Simulation summary

Ag2CdSnS2Se2 in C2, neutral S-on-Sn antisite, 32-atom cell, from the pure elements | DFT-r2SCAN | formation energy: 3.49 eV
rhombohedral LaAu<sub>4</sub>AgGa<sub>2</sub> in R-3m, No. 166, neutral native La interstitial, 32-atom supercell, elemental reference states | SOGGA11 (remark: doubtful: it includes the strain energy of another functional's geometry) | formation energy: 0.93 eV
rhombohedral CaHf<sub>2</sub>Ni<sub>9</sub> in R-3m, No. 166, neutral Hf monovacancy, 36-atom supercell, elemental reference states | DFT-PBEsol | formation energy: 3.21 eV
HfPtPd2 in Cmcm, neutral Pd vacancy, 32-atom cell, from the pure elements | PET-OMAD-S (machine-learned potential) | formation energy: 2.18 eV
orthorhombic Cs<sub>2</sub>PdSeTe in Imm2, No. 44, neutral Cu at an interstitial site, 35-atom supercell, elemental reference states | DFT-r2SCAN | formation energy: 2.04 eV
cubic MgGa<sub>12</sub> in Im-3, No. 204, neutral Mg on the Ga site, supercell of 26 atoms, under magnesium-rich conditions | DFT-PBEsol (remark: doubtful) | formation energy: -0.20 eV
hexagonal La<sub>3</sub>MnGaS<sub>7</sub> in P6<sub>3</sub>, No. 173, neutral H at an interstitial site, 24-atom supercell, elemental reference states | DFT (LDA) (remark: not the ground state; doubtful: it includes the strain energy of another functional's geometry) | formation energy: 1.03 eV
orthorhombic La<sub>3</sub>ZnO in Imma, No. 74, neutral La on the Zn site, 30-atom supercell, elemental reference states | DFT-PBEsol | formation energy: 0.98 eV
monoclinic ScInCrF<sub>6</sub> in C2, No. 5, neutral F monovacancy (site 3 of 3), 27-atom supercell, elemental reference states | DFT-PBEsol | formation energy: 5.47 eV
monoclinic Ga<sub>7</sub>AlN<sub>5</sub>P<sub>3</sub> in Pm, No. 6, neutral N monovacancy (site 2 of 5), 32-atom supercell, elemental reference states | DFT-PBEsol | formation energy: 1.51 eV
BiSF in P63mc, neutral F vacancy, 24-atom cell, from the pure elements | DFT-r2SCAN | formation energy: 4.35 eV
InGa3Al2Sb6 in C2, neutral Ga-on-Al antisite (site 2 of 2), 36-atom cell, from the pure elements | DFT-PBEsol | formation energy: 0.01 eV
rhombohedral Ti<sub>6</sub>V<sub>7</sub> in R-3m, No. 166, neutral Ti monovacancy (14-fold site), supercell of 52 atoms, under vanadium-rich conditions | DFT-PBEsol | formation energy: 2.21 eV
monoclinic Ir<sub>3</sub>Cu in C2/m, No. 12, neutral C at an interstitial site, supercell of 36 atoms, under iridium-rich conditions | PET-OMat-S (machine-learned potential) | formation energy: 1.55 eV
tetragonal FrLiPo in P4/nmm, No. 129, neutral Cu at an interstitial site, 24-atom supercell, elemental reference states | DFT-PBEsol (remark: doubtful) | formation energy: 3.19 eV
triclinic TaW<sub>3</sub>S<sub>5</sub>Se<sub>3</sub> in P1, No. 1, neutral S monovacancy (site 2 of 5), 24-atom supercell, elemental reference states | N12 (remark: doubtful: it includes the strain energy of another functional's geometry) | formation energy: 3.15 eV
hexagonal Mg<sub>14</sub>YSn in P-6m2, No. 187, neutral Mg monovacancy (next to 10 Mg and 2 Sn), 32-atom supercell, elemental reference states | DFT-PBEsol (remark: doubtful) | formation energy: 0.85 eV
orthorhombic Zr<sub>3</sub>IrN in Cmcm, No. 63, neutral N monovacancy, 30-atom supercell, elemental reference states | DFT-PBEsol | formation energy: 4.19 eV
tetragonal La<sub>5</sub>Zn<sub>2</sub>Te in I4/mcm, No. 140, neutral native Te interstitial, 32-atom supercell, elemental reference states | DFT-PBEsol (remark: doubtful) | formation energy: -1.46 eV
monoclinic ordered GeS<sub>0.125</sub>Se<sub>0.375</sub>Te<sub>0.5</sub> in Pm, No. 6, neutral Te on the Se site (site 2 of 3), 32-atom supercell, elemental reference states | rVV10 | formation energy: 0.38 eV
tetragonal ordered Sn<sub>0.125</sub>Ge<sub>0.25</sub>Si<sub>0.625</sub> in P-42m, No. 111, neutral Cu at an interstitial site, 32-atom supercell, elemental reference states | DFT-r2SCAN | formation energy: 1.69 eV
rhombohedral Ag<sub>12</sub>In<sub>6</sub>Sn in R-3, No. 148, neutral Sn on the Ag site (10-fold site), 38-atom supercell, elemental reference states | r²SCAN+D3(BJ) | formation energy: 0.18 eV
cubic AgCu<sub>4</sub>In in F-43m, No. 216, neutral Ag on the Cu site, 24-atom supercell, elemental reference states | DFT-HSE06 (remark: doubtful: it includes the strain energy of another functional's geometry) | formation energy: 0.57 eV
orthorhombic ordered Ga<sub>0.875</sub>Al<sub>0.125</sub>Sb in Pmm2, No. 25, neutral Ga monovacancy (site 1 of 5), 32-atom supercell, elemental reference states | DFT-PBEsol | formation energy: 1.95 eV
Co2PtNi2Al3 in Cmmm, neutral Ni vacancy, 32-atom cell, from the pure elements | DFT-HSE06 (remark: doubtful: it includes the strain energy of another functional's geometry) | formation energy: 0.85 eV
tetragonal BaIrRhP<sub>2</sub> in I-4m2, No. 119, neutral Ba monovacancy, 25-atom supercell, elemental reference states | r²SCAN+SOC | formation energy: 2.40 eV
monoclinic ordered Mg<sub>0.4</sub>Zn<sub>0.6</sub>S<sub>0.8</sub>Se<sub>0.2</sub> in Cm, No. 8, neutral S monovacancy (site 3 of 4), 30-atom supercell, elemental reference states | DFT-r2SCAN | formation energy: 4.18 eV
trigonal ScZr<sub>3</sub>Zn<sub>8</sub> in P3m1, No. 156, neutral Sc on the Zr site (next to 12 Zn and 4 Zr), 36-atom supercell, elemental reference states | DFT-HSE06 (remark: doubtful: it includes the strain energy of another functional's geometry) | formation energy: -0.06 eV
MnAs2F12, neutral F vacancy (site 5 of 6) in a sheet, 45-atom cell, from the pure elements | DFT-PBEsol | formation energy: 2.77 eV
monoclinic SbSI in C2/m, No. 12, neutral native Sb interstitial, 36-atom supercell, elemental reference states | r²SCAN+D3(BJ) (remark: doubtful) | formation energy: 2.36 eV
triclinic MgAuSe<sub>2</sub>O<sub>6</sub> in P-1, No. 2, neutral native O interstitial, 30-atom supercell, elemental reference states | SevenNet-l3i5 (machine-learned potential) | formation energy: -0.12 eV
InTe, neutral In monovacancy in a sheet, supercell of 36 atoms, under indium-rich conditions | DFT-HSE06 (remark: doubtful: it includes the strain energy of another functional's geometry) | formation energy: 2.16 eV